{"formula": "rutile tin dioxide", "sg": "P42/mnm", "xc": "LAK", "remark": "doubtful: it includes the strain energy of another functional's geometry", "formation energy from the elements [eV atom⁻¹]": -2.00, "measured": "formation enthalpy -2 eV/atom (298 K)"}
{"formula": "orthorhombic ordered TaMo1.5W1.5", "sg": "Pmmn", "case": "2 + 2 superlattice", "xc": "DFT-PBEsol", "formation energy from the elements [eV atom⁻¹]": -0.10}
{"formula": "tetragonal HfN2Nb4Zr", "sg": "P4mm", "case": "1 + 1 superlattice", "xc": "DFT-PBEsol", "formation energy from the elements [eV atom⁻¹]": -0.91}
{"formula": "trigonal SnTe2Zn", "sg": "P-3m1", "case": "3 + 3 superlattice", "xc": "PET-OMat-S (machine-learned potential)", "formation energy from the elements [eV atom⁻¹]": -0.23}
{"formula": "rhombohedral GaNb3PtTa3", "sg": "R-3", "case": "2 + 2 superlattice", "xc": "DFT-PBEsol", "formation energy from the elements [eV atom⁻¹]": -0.30}
{"formula": "orthorhombic Cu5RhTa2", "sg": "Amm2", "xc": "DFT-PBEsol", "formation energy from the elements [eV atom⁻¹]": 0.02}
{"formula": "Ca2La2Zn2Al", "sg": "R3m", "case": "4 + 4 superlattice", "xc": "r2SCAN+SOC", "remark": "doubtful: it includes the strain energy of another functional's geometry", "formation energy from the elements [eV atom⁻¹]": -0.20}
{"formula": "orthorhombic Cu4Ge2S3Se3", "sg": "Pmm2", "case": "1 + 1 superlattice", "xc": "DFT-PBEsol", "formation energy from the elements [eV atom⁻¹]": -0.29}
{"formula": "orthorhombic Ir5Mn2Rh5", "sg": "Pmmm", "case": "1 + 1 superlattice", "xc": "BEEF-vdW", "remark": "doubtful: it includes the strain energy of another functional's geometry", "formation energy from the elements [eV atom⁻¹]": -0.08}
{"formula": "Ti3Zn", "sg": "Pm-3m", "xc": "DFT-PBEsol", "formation energy from the elements [eV atom⁻¹]": -0.13}
{"formula": "tetragonal CaGe2NiSn", "sg": "I4mm", "xc": "DFT-PBEsol", "formation energy from the elements [eV atom⁻¹]": -0.44}
{"formula": "rhombohedral CrCu2SbTe4", "sg": "R-3m", "case": "1 + 1 superlattice", "xc": "MACE-MPA-0 (machine-learned potential)", "formation energy from the elements [eV atom⁻¹]": 0.05}